First-principles data

C_O-F complex near the a-Al2O3/a-InGaZnO4 interface, a-InGaZnO4 side of interface 1, d = 1.2 Å by TASK (remark: one site in one model; the glass itself may hold the carrier; a nearby site is lower; a lower state of another sort isn't counted; includes a wider rearrangement of the stack; its depth differs with its charge; the same calculation in HSE06 missed its lab check) => (+3/-1) charge transition level above the VBM of amorphous InGaZnO4 2.37 eV